[r2SCAN molecular dynamics] Br-modified Si(100) (3.4 Br atoms/nm² added to the clean p(2×2) buckled-dimer surface), recoil ejection of SiBr from the surface, SiBr recoiling as a unit along the outward normal, bound to the surface by 3 Si–Si bonds, its Si initially 2.08 Å below the uppermost atom, 1.18 nm² supercell at 0 K (remark: this method missed its lab check on differences between elements' cohesive energies; a weaker kick already tears the group apart; the threshold for a recoil of one of its atoms alone could be quite different): threshold recoil energy = 16.8 eV, ratio of the threshold recoil energy to the frozen-atom removal energy = 2.74